DFT results

calcium nickel silicide (CaNiSi₂) in R3m / DFT-PBEsol / lowest optical phonon at the zone centre (negative if imaginary) 156.7 cm⁻¹ / resistivity from phonons at 300 K (in the basal plane) 19.66 μΩ cm / resistivity from phonons at 300 K (along c) 48.26 μΩ cm / electron-phonon coupling constant λ 0.396 / electrons' mean free path at 300 K 8.688 nm
yttrium silver selenide (YAgSe₂) in C2/m, -0.5% isotropic strain within the (010) plane / DFT-PBEsol / lowest optical phonon at the zone centre (negative if imaginary) 54.66 cm⁻¹ / mean electronic relative permittivity 8.756 / long-wavelength refractive index (mean over directions) 2.959
ScInN2 in C2/m / PET-OMat-S (machine-learned potential) / lowest optical phonon at the zone centre (negative if imaginary) 120.2 cm⁻¹ / mean lattice thermal conductivity at 300 K 7.854 W/(m K) / mean lattice thermal conductivity at 300 K with a single isotope of each element 7.858 W/(m K)
BaIrZnIn in R3m / DFT-PBEsol / lowest optical phonon at the zone centre (negative if imaginary) 64.11 cm⁻¹ / resistivity from phonons at 300 K (in the basal plane) 38.81 μΩ cm / resistivity from phonons at 300 K (along c) 95.40 μΩ cm / electron-phonon coupling constant λ 0.553 / electrons' mean free path at 300 K 4.561 nm
rubidium cadmium fluoride (Rb₂CdF₄) in I4/mmm, ε_biax = +1.6% in the (001) plane, all other strains zero / DFT (r2SCAN) / lowest optical phonon at the zone centre (negative if imaginary) 49.60 cm⁻¹ / mean electronic relative permittivity 2.131 / long-wavelength refractive index (mean over directions) 1.460 / birefringence (extraordinary less ordinary index) -0.003
B20 NiSi / WC / lowest optical phonon at the zone centre (negative if imaginary) 122.6 cm⁻¹
intermetallic NbRh in P4/mmm, +3.6% [100]/[001] shear strain / CHGNet 0.3.0 (machine-learned potential) / lowest optical phonon at the zone centre (negative if imaginary) 66.27 cm⁻¹
AgHS in Aem2 / rVV10 / lowest optical phonon at the zone centre (negative if imaginary) 49.09 cm⁻¹
LuZnAsO in P4/nmm / DFT (r2SCAN) / lowest optical phonon at the zone centre (negative if imaginary) 38.66 cm⁻¹ / mean lattice thermal conductivity at 300 K 4.983 W/(m K) / lattice thermal conductivity across the c axis at 300 K 6.282 W/(m K) / mean lattice thermal conductivity at 300 K with a single isotope of each element 5.006 W/(m K)
calcium cadmium copper oxide (CaCdCu₄O₆) in Pmm2, ε_biax = +3% in the (100) plane, all other strains zero / DFT (r2SCAN) / lowest optical phonon at the zone centre (negative if imaginary) 72.35 cm⁻¹
calcium magnesium nitride (Ca₃MgN) in Pm3̄m / DFT-PBEsol / lowest optical phonon at the zone centre (negative if imaginary) 157.8 cm⁻¹ / electron-phonon coupling constant λ 0.226 / electrons' mean free path at 300 K 8.101 nm
TiRhAg in C2/c / DFT (r2SCAN) / lowest optical phonon at the zone centre (negative if imaginary) 70.68 cm⁻¹